Calculated properties

## IrPtP in P21/c, No. 14
r2SCAN results
absorptive part of the interband relative permittivity at 3 eV: 19
absorptive part of the interband relative permittivity at 5 eV: 9.2